Computed values

We ran transition-state theory on rev-vdW-DF2//r2SCAN+rVV10 on tetrakis(dimethylamido)hafnium adsorbed on a full inhibitor layer of phenol (bound by phenol → C6H5O* + H*; 1.7 per nm²) on amorphous Si3N4 with 4.3 NH2 and 4.3 NH per nm² (1.16 nm² cell) (remark: not checked against measurements; one patch of a glass that a learned potential made; the slab has a lower form; with estimated vibrations) and found that its Arrhenius parameter E_a of molecular desorption at 250 °C is 0.87 eV, its log10 of the rate constant for non-dissociative desorption in s⁻¹ at 150 °C is 8.7, its log10 of the rate constant for non-dissociative desorption in s⁻¹ at 250 °C is 10.7 and its log10 of the rate constant for non-dissociative desorption in s⁻¹ at 350 °C is 12.0.
When H2 adsorbed on a full inhibitor layer of pyridine (bound by pyridine → C5H4N* + ½ H2; 4.6 per nm²) on clean molybdenum (110) surface (1.54 nm² supercell) is calculated with r2SCAN+rVV10 (remark: this method missed its lab check on layers' densities and losses), the molecular adsorption energy (negative if bound) is -0.06 eV.
We ran ωB97M-V//r2SCAN+rVV10 on bis(1-dimethylamino-2-propoxo)nickel adsorbed on a full inhibitor layer of (dimethylamino)trimethylsilane (bound by SiMe3(NMe2) + H* → SiC3H9* + C2H7N; 2.8 per nm²) on amorphous SiO2 with 4.1 OH/nm² (1.45 nm² supercell) (remark: not checked against measurements; crowded by its periodic images; one patch of a glass that a learned potential made; the slab has a lower form) and found that its molecular adsorption energy (negative if bound) is -0.70 eV.
When the reaction Si(NCO)4 → Si(NCO)3* + NCO* at a full inhibitor layer of (dimethylamino)trimethylsilane (bound by SiMe3(NMe2) → SiC5H14N* + ½ H2; 1.9 per nm²), less one molecule per cell, on clean ruthenium (0001) surface (1.57 nm² supercell) is calculated with r2SCAN+rVV10 (remark: an unconfirmed saddle), the d_TS(Si–N), reacting atoms is 2.07 angstrom, the d_TS(Si–Ru), reacting atoms is 2.27 angstrom and the d_TS(N–Ru), reacting atoms is 2.05 angstrom.
We ran optB88-vdW//r2SCAN+rVV10 on the reaction BuSH → SBu* + H* (by S-H scission; BuSH = butanethiol) on clean NiAl(110) (0.92 nm² supercell) (remark: r2SCAN+rVV10 missed its lab check on barriers; an unconfirmed saddle) and found that its E_TS − E_IS, with the adsorbed state as initial state (IS) is 0.27 eV and its transition-state level, with the zero of energy at the separated reactants is -0.59 eV.
We ran transition-state theory on rev-vdW-DF2//r2SCAN+rVV10 on the reaction AlEt3 → C6H14Al* + H* (by C-H scission; AlEt3 = triethylaluminium) at a full inhibitor layer of butanethiol (bound by BuSH → C4H9S* + ½ H2; 6.1 per nm²) on clean copper (111) surface (1.48 nm² slab cell, gas phase at 10 Pa) (remark: not checked against measurements; a surface atom is drawn up, over an unknown barrier; from a constrained structure, not a true saddle; the final products' energy is unknown; with estimated vibrations) and found that its log10 of the net rate per site in s⁻¹ at 150 °C, for this reaction in the absence of competing ones is -30.6, its log10 of the net rate per site in s⁻¹ at 250 °C, for this reaction in the absence of competing ones is -25.0 and its log10 of the net rate per site in s⁻¹ at 350 °C, for this reaction in the absence of competing ones is -21.1.
When the reaction C4H9S* + H2O → BuSH + OH* at a full inhibitor layer of butanethiol (bound by BuSH → C4H9S* + ½ H2; 6.1 per nm²) on bare W(110) (1.48 nm² cell, gas at 10 Pa) is calculated with transition-state theory on r2SCAN+rVV10 (remark: this method missed its lab check on layers' densities and losses), the log10 of the backward rate constant (s⁻¹) at 250 °C is 11.6, the E_a,des of the gaseous product at 250 °C (Arrhenius) is 1.08 eV, the log10 of the product desorption prefactor in s⁻¹ (250 °C) is 18.7, the log10 of the desorption rate constant of the gaseous product in s⁻¹ at 250 °C is 8.3 and the base-10 logarithm of the reactive sticking coefficient, 250 °C is -11.4.
We ran optB88-vdW//r2SCAN+rVV10 on bis(cyclopentadienyl)cobalt adsorbed on amorphous HfO2 with 6.7 OH/nm² (1.19 nm² supercell) (remark: not checked against measurements; one patch of a glass that a learned potential made) and found that its molecular adsorption energy (negative if bound) is -1.16 eV.
When H2 adsorbed on wurtzite CoO(0001) with 5.7 bridging OH per nm² (a model of cobalt's native oxide), carrying the product of MoO2Cl2 → MoO2Cl* + Cl* (1.40 nm² supercell) is calculated with rev-vdW-DF2//r2SCAN+rVV10 (remark: not checked against measurements; this method nearly closes the oxide's gap), the molecular adsorption energy (negative if bound) is -0.06 eV.
When the reaction Ru(tmm)(CO)3 → RuC7H6O3* (in which its C bonds to the surface's O; Ru(tmm)(CO)3 = tricarbonyl(trimethylenemethane)ruthenium) on clean, unfunctionalized surface of amorphous Al2O3 (1.11 nm² supercell) is calculated with r2SCAN+rVV10 (remark: this method missed its lab check on barriers; one patch of a glass that a learned potential made), the transition-state level, with the zero of energy at the separated reactants is -0.67 eV.
We ran rev-vdW-DF2//r2SCAN+rVV10 on the reaction [C4H9S]* + GaMe3 → Me* + [C4H9S]GaMe2 (GaMe3 = trimethylgallium) at a full inhibitor layer of butanethiol (bound by BuSH → C4H9S* + ½ H2; 5.6 per nm²) on bare TiN(100) (1.78 nm² cell) (remark: not checked against measurements; in the adsorbed product the ligand only bridges to the surface; the reference layer relaxed to a lower form) and found that its E(adsorbed products) − E(separated reactants) is 1.47 eV.
We ran HSE06-D3(BJ)//r2SCAN+rVV10 on the reaction Ru(EtCp)* + H2 → RuH(EtCp)* + H* (with that H on an atom that held the fragment) on amorphous MoO3 with 4.1 OH per nm² (a model of molybdenum's native oxide), carrying the product of O-H* + Ru(EtCp)2 → O-Ru(EtCp)* + EtCpH (1.46 nm² supercell) (remark: not checked against measurements; one patch of a glass that a learned potential made; the reference surface relaxed to a lower form) and found that its E(adsorbed products) − E(separated reactants) is -0.67 eV.
When the reaction C5H4N* + H2 → pyridine + H* at a full inhibitor layer of pyridine (bound by pyridine → C5H4N* + ½ H2; 4.2 per nm²) on clean platinum (111) surface (1.67 nm² slab cell, gas phase at 10 Pa) is calculated with transition-state theory on optB88-vdW//r2SCAN+rVV10 (remark: r2SCAN+rVV10 missed its lab check on layers' densities and losses; the loss may only thin the layer), the log10 of the net rate per site in s⁻¹ at 150 °C, for this reaction in the absence of competing ones is -3.2, the log10 of the net rate per site in s⁻¹ at 250 °C, for this reaction in the absence of competing ones is -1.9, the log10 of the net rate per site in s⁻¹ at 350 °C, for this reaction in the absence of competing ones is -1.1 and the log10 of the net rate per site in s⁻¹ at 450 °C, for this reaction in the absence of competing ones is -0.5.
We ran rev-vdW-DF2//r2SCAN+rVV10 on the reaction MoO2Cl2 → MoO2Cl* + Cl* at a full inhibitor layer of (dimethylamino)trimethylsilane (bound by SiMe3(NMe2) + H* → SiC3H9* + C2H7N; 2.8 per nm²) on ZnO(0001) (wurtzite, hydroxylated, bridging OH 5.6/nm²) (1.44 nm² supercell) (remark: not checked against measurements; the polar slab has an unscreened field; the top may be a constrained point on the way into the layer) and found that its transition-state level, with the zero of energy at the separated reactants is 0.60 eV and its inhibitor-induced shift in transition-state energy (inhibited minus uninhibited surface, each at its best site) is 3.55 eV.
We ran optB88-vdW//r2SCAN+rVV10 on Mo(CO)6 adsorbed on NH2/H-terminated Si(100)-(2×1) (one of each per dimer, all NH2 on the same side of the dimer row) (1.18 nm² supercell) (remark: not checked against measurements) and found that its molecular adsorption energy (negative if bound) is -0.62 eV.
We ran transition-state theory on rev-vdW-DF2//r2SCAN+rVV10 on H2O adsorbed on a full inhibitor layer of (dimethylamino)trimethylsilane (bound by SiMe3(NMe2) → SiC5H14N* + ½ H2; 2.0 per nm²) on clean cobalt (0001) surface (1.47 nm² supercell) (remark: r2SCAN+rVV10 missed its lab check on layers' densities and losses) and found that its Arrhenius parameter E_a of molecular desorption at 250 °C is 0.31 eV, its log10 of the rate constant for non-dissociative desorption in s⁻¹ at 150 °C is 11.0, its log10 of the rate constant for non-dissociative desorption in s⁻¹ at 250 °C is 11.7, its log10 of the rate constant for non-dissociative desorption in s⁻¹ at 350 °C is 12.2 and its log10 of the rate constant for non-dissociative desorption in s⁻¹ at 450 °C is 12.5.